LaNiC2(011) (Amm2), terminated by La over C; DFT-r2SCAN; work function 2.7 eV
Sc5SiSe4(100) (I4/m), terminated by a half layer of ScSe over ScSi; DFT-r2SCAN; work function 3.5 eV
FeCoAl2(101) (I4/mmm), terminated by a half layer of Fe over Al; DFT-r2SCAN; work function 4.2 eV
BaCrN3 (P21/m), (001) surface, ending in N over N and Ba; DFT-r2SCAN; work function 2.6 eV
Mn2CoSn(011) (Imm2), terminated by Mn over Co; DFT-r2SCAN; work function 3.6 eV
Ho5Sb3(10-10) (P63/mcm), terminated by Sb over Ho; r2SCAN+rVV10; work function 3.9 eV
Y4Ag2GaAl(10-11) (R-3m), terminated by Y over Ag, Y and Ga; DFT-r2SCAN; work function 3.0 eV
TaCoGe(210) (Pnma), terminated by Ge over Ta; DFT-r2SCAN; work function 4.6 eV
filled skutterudite Co4SnSb12(100), terminated by SnSb4 over 2 Sb; DFT-r2SCAN; work function 4.6 eV
C15 NbCo2(100) (Fd-3m), terminated by 2 Co over Nb; DFT-r2SCAN; work function 4.2 eV
Y10In3Sn3(10-11) (P-62m), terminated by Y over YSn; DFT-r2SCAN; work function 3.3 eV
Hf2Ge (I4/mcm), (110) surface, ending in 2 Hf over Hf; DFT-r2SCAN; work function 3.4 eV
Ta3Ga2(100) (P4/mbm), terminated by Ta over Ga; DFT-r2SCAN; work function 3.7 eV
LaY2Cu2Al7(01-12) (R-3m), terminated by CuAl2 over Y; DFT-r2SCAN; work function 3.8 eV
tetragonal Mo5Si3(110) (I4/mcm), terminated by a half layer of Si over 2 Mo; DFT-r2SCAN; work function 4.8 eV
BiIrO4(100) (P21/c), terminated by O over Bi; DFT-r2SCAN; work function 4.9 eV
half-Heusler ScPtSb(100), terminated by a half layer of Pt over ScSb; DFT-r2SCAN; work function 3.9 eV
Cu3PSe3S(010) (Cm), terminated by CuSe over CuSe; DFT-r2SCAN; work function 5.5 eV
ScInGa2(100) (P4/mmm), terminated by InGa over ScGa; DFT-r2SCAN; work function 4.2 eV
Fe14GaGe(001) (Cmmm), terminated by Fe2GaGe over 4 Fe; DFT-r2SCAN; work function 4.5 eV
TlCu6S4(103) (I4/mmm), terminated by S over Cu; DFT-r2SCAN; work function 5.0 eV
ScIr3B4(0001) (P63/m), terminated by ScIr3B3 over B; DFT-r2SCAN; work function 4.7 eV
TiW3(100) (Fm-3m), terminated by TiW over 2 W; DFT-r2SCAN; work function 3.8 eV
YGe2(001) (Cmmm), terminated by Y2Ge3 over Y2Ge5; DFT-r2SCAN; work function 3.6 eV
BaAg2Sn2(001) (I4/mmm), terminated by Sn over 2 Ag; DFT-r2SCAN; work function 4.4 eV
β1-Cu3Al(111) (Fm-3m), terminated by Cu over Cu and Al; DFT-r2SCAN; work function 4.2 eV
CaNiGa4 (Cmcm), (010) surface, ending in half a plane of Ga over Ga; DFT-r2SCAN; work function 4.2 eV
Y9In3N2 (P-3m1), (10-10) surface, ending in half a plane of YIn over 2 Y; DFT-r2SCAN; work function 3.3 eV
HfZrSbP(10-10) (P63mc), terminated by Sb (out of HfZrSb) over HfZr (out of HfZrSb) and 2 P; DFT-r2SCAN; work function 4.2 eV
NiPd5(100) (P4/mmm), terminated by a half layer of NiPd2 over 3 Pd; DFT-r2SCAN; work function 4.7 eV
SrHgSn(10-10) (P63mc), terminated by 2 Sr over HgSn; DFT-r2SCAN; work function 2.2 eV
Zr3Ga2(100) (P4/mbm), terminated by a half layer of Zr over Ga; DFT-r2SCAN; work function 3.7 eV